formula & symmetry & method & remark & excess enthalpy over a mechanical mixture of Cmc21 Hg$_2$MgO$_3$ and Cmc21 Cd$_2$MgO$_3$ [meV/atom] \\
\hline
CdHg3Mg2O6 & P1 & r2SCAN meta-GGA & - & -1.022 \\
triclinic Cd$_3$HgMg$_2$O$_6$ & P1 & MS0 & doubtful: it includes the strain energy of another functional's geometry & -2.314 \\